Computed values

Calculations on CsFeTi2O6 (Immm) with r2SCAN+U yield a maximum local magnetic moment of 3.90 Bohr magnetons, a volume magnetization μ_0M of 0.00 T and an energy advantage of parallel spin alignment over the best alternative arrangement of -75 meV per magnetic atom.
With r2SCAN meta-GGA, we obtain for Sc2IrO6 (P42/mnm) a maximum local magnetic moment of 1.10 Bohr magnetons, a volume magnetization μ_0M of 0.00 T and an energy advantage of parallel spin alignment over the best alternative arrangement of -67 meV per magnetic atom.
With r2SCAN meta-GGA, we obtain for ScFeSi (Pnma) a maximum local magnetic moment of 2.43 Bohr magnetons, a volume magnetization μ_0M of 0.00 T, an abs(P(E_F)) of 0.00 % and an energy advantage of parallel spin alignment over the best alternative arrangement of -38 meV per magnetic atom.
With r2SCAN meta-GGA, we obtain for GdMgBO4 (P21/c) a maximum local magnetic moment of 6.85 Bohr magnetons, a volume magnetization μ_0M of 0.00 T and an energy advantage of parallel spin alignment over the best alternative arrangement of -2.1 meV per magnetic atom.
Calculations on Ba2Ir (P-3m1) with r2SCAN+rVV10 (remark: the magnetic order is undecided) yield a maximum local magnetic moment of 0.01 Bohr magnetons, a volume magnetization μ_0M of 0.01 T and an abs(P(E_F)) of 1 %.
With r2SCAN meta-GGA, we obtain for Fe4Ir3Al (Immm) a maximum local magnetic moment of 3.24 Bohr magnetons, a volume magnetization μ_0M of 1.58 T, an abs(P(E_F)) of 17 % and an energy advantage of parallel spin alignment over the best alternative arrangement of 34 meV per magnetic atom.
Calculations on Cu3Ta4O12 (R3c) with r2SCAN meta-GGA (remark: the magnetic order is undecided) yield a maximum local magnetic moment of 0.27 Bohr magnetons, a volume magnetization μ_0M of 0.05 T, an abs(P(E_F)) of 100 % and an energy advantage of parallel spin alignment over the best alternative arrangement of 2 meV per magnetic atom.
Calculations on Mn4Co3 (R-3) with r2SCAN meta-GGA yield a maximum local magnetic moment of 3.44 Bohr magnetons, a volume magnetization μ_0M of 1.83 T, an abs(P(E_F)) of 85 % and an energy advantage of parallel spin alignment over the best alternative arrangement of -116 meV per magnetic atom.
Calculations on KTa4Si8N16 (P-6m2) with r2SCAN meta-GGA yield a maximum local magnetic moment of 0.18 Bohr magnetons, a volume magnetization μ_0M of 0.00 T and an energy advantage of parallel spin alignment over the best alternative arrangement of -11 meV per magnetic atom.
Calculations on FeTiN2 (Pmma) with r2SCAN meta-GGA yield a maximum local magnetic moment of 3.19 Bohr magnetons, a volume magnetization μ_0M of 0.00 T, an abs(P(E_F)) of 0.00 % and an energy advantage of parallel spin alignment over the best alternative arrangement of -76 meV per magnetic atom.
With r2SCAN meta-GGA, we obtain for YSc2Rh (Pnma) a maximum local magnetic moment of 0.08 Bohr magnetons, a volume magnetization μ_0M of 0.07 T and an abs(P(E_F)) of 11 %.
Calculations on LiCu7Mo3O16(ClO4) (Pm) with HSE06 hybrid DFT (remark: the magnetic order is undecided) yield a maximum local magnetic moment of 0.74 Bohr magnetons, a volume magnetization μ_0M of 0.03 T and an energy advantage of parallel spin alignment over the best alternative arrangement of -8 meV per magnetic atom.
Calculations on Al5O8 (P63mc) with r2SCAN meta-GGA (remark: the magnetic order is undecided) yield a maximum local magnetic moment of 0.28 Bohr magnetons, a volume magnetization μ_0M of 0.10 T, an abs(P(E_F)) of 100 % and an energy advantage of parallel spin alignment over the best alternative arrangement of 1 meV per magnetic atom.
With r2SCAN+U+rVV10, we obtain for Mn4H17P9O23 (P1) a maximum local magnetic moment of 4.28 Bohr magnetons, a volume magnetization μ_0M of 0.00 T and an energy advantage of parallel spin alignment over the best alternative arrangement of -2 meV per magnetic atom.
Calculations on MnFeH4 (P1) with r2SCAN meta-GGA yield a maximum local magnetic moment of 3.69 Bohr magnetons, a volume magnetization μ_0M of 0.09 T and an energy advantage of parallel spin alignment over the best alternative arrangement of -140 meV per magnetic atom.
With r2SCAN meta-GGA, we obtain for MoMn7As2 (P4mm) a maximum local magnetic moment of 3.72 Bohr magnetons, a volume magnetization μ_0M of 0.00 T and an abs(P(E_F)) of 0.00 %.